Calculated properties

We ran ωB97X-D3(BJ) on gaseous CuCl and found that its dipole moment is 5.57 D.